DFT results

formula	symmetry	case	theory	remark	result
MnAg2	P4/nmm	-	PBEsol+DMFT	not the ground state	largest lasting moment of a d shell in the paramagnet 3.523 μB; largest instantaneous moment of a d shell 3.679 μB
MgRuIrSn	Imm2	-	PBEsol+DMFT	-	largest lasting moment of a d shell in the paramagnet 0.057 μB; largest instantaneous moment of a d shell 1.361 μB; mass enhancement of the quasiparticles 1.115
Ti6In2O	Fm-3m	-	PBEsol+DMFT	-	largest lasting moment of a d shell in the paramagnet 0.182 μB; largest instantaneous moment of a d shell 1.665 μB
RhIn	P63/mmc	-	PBEsol+DMFT	-	largest lasting moment of a d shell in the paramagnet 0.058 μB; largest instantaneous moment of a d shell 1.118 μB; mass enhancement of the quasiparticles 1.127
HfTaTi2N4	Cmmm	-	PBEsol+DMFT	-	largest lasting moment of a d shell in the paramagnet 0.143 μB; largest instantaneous moment of a d shell 1.464 μB; mass enhancement of the quasiparticles 1.168
Cu2NiSiS3Te	Cm	-	PBEsol+DMFT	-	largest lasting moment of a d shell in the paramagnet 0.698 μB; largest instantaneous moment of a d shell 1.043 μB; mass enhancement of the quasiparticles 1.772
CaCo2Si2	I4/mmm	+2.4% biaxial strain in the (001) plane	PBEsol+DMFT	-	largest lasting moment of a d shell in the paramagnet 0.135 μB; largest instantaneous moment of a d shell 1.363 μB; mass enhancement of the quasiparticles 1.276
NbPdGa	P-6m2	-	PBEsol+DMFT	-	largest lasting moment of a d shell in the paramagnet 0.149 μB; largest instantaneous moment of a d shell 1.765 μB; mass enhancement of the quasiparticles 1.120
RuPtCoNi5	P4/mmm	-	PBEsol+DMFT	-	largest lasting moment of a d shell in the paramagnet 1.271 μB; largest instantaneous moment of a d shell 1.781 μB; mass enhancement of the quasiparticles 2.118
rhombohedral LaFeO3	-	+2.4% biaxial strain in the (0001) plane, other dimensions held	PBEsol+DMFT	-	largest lasting moment of a d shell in the paramagnet 4.675 μB; largest instantaneous moment of a d shell 4.704 μB
Na3NbS2Se2	Fmm2	-	PBEsol+DMFT	-	largest lasting moment of a d shell in the paramagnet 0.000 μB; largest instantaneous moment of a d shell 1.652 μB
Nb	-	-	PBEsol+DMFT	-	largest lasting moment of a d shell in the paramagnet 0.142 μB; largest instantaneous moment of a d shell 1.746 μB; mass enhancement of the quasiparticles 1.128
VRuAuZn	F-43m	-	PBEsol+DMFT	-	largest lasting moment of a d shell in the paramagnet 1.158 μB; largest instantaneous moment of a d shell 2.174 μB; mass enhancement of the quasiparticles 1.807
Ti6InSn	Pm-3	-	PBEsol+DMFT	-	largest lasting moment of a d shell in the paramagnet 0.318 μB; largest instantaneous moment of a d shell 1.692 μB; mass enhancement of the quasiparticles 1.345
L12 FePt3	-	+1.6% biaxial strain in the (001) plane, other dimensions held	PBEsol+DMFT	not the ground state	largest lasting moment of a d shell in the paramagnet 2.958 μB; largest instantaneous moment of a d shell 3.086 μB
LaRhAl4Si2	P4/mmm	-	PBEsol+DMFT	-	largest lasting moment of a d shell in the paramagnet 0.026 μB; largest instantaneous moment of a d shell 1.078 μB; mass enhancement of the quasiparticles 1.003